Computed values

Calculations on the initial uptake of tricarbonyl(trimethylenemethane)ruthenium after the inhibitor acetylacetone (enol) (100 Pa; a full layer wherever it stays) on clean Co(0001) surface versus an a-SiO₂ surface with 4.1 OH groups per nm² (precursor at 10 Pa) with transition-state theory on optB88-vdW//r²SCAN+rVV10 (no better than guessing on published processes) (remark: r2SCAN+rVV10 missed its lab check on sticking probabilities; first steps on ideal surfaces, not a film's selectivity; one patch of a glass that a learned potential made; the limits are for a further step that takes 1 s or no time; the reference surface relaxed to a lower form; the slab has a lower form; this approach missed its lab check on selectivity; uptake on Co(0001) is rough) yield a lower limit of the common logarithm of the Co(0001)-to-SiO₂ uptake-rate ratio at 150 °C of -11.3, a lower limit of the common logarithm of the Co(0001)-to-SiO₂ uptake-rate ratio at 250 °C of -11.9, a lower limit of the common logarithm of the Co(0001)-to-SiO₂ uptake-rate ratio at 350 °C of -10.4, an upper bound on log10 of the uptake-rate ratio, Co(0001) to SiO₂, at 150 °C of -10.2, an upper bound on log10 of the uptake-rate ratio, Co(0001) to SiO₂, at 250 °C of -6.1 and an upper bound on log10 of the uptake-rate ratio, Co(0001) to SiO₂, at 350 °C of -3.0.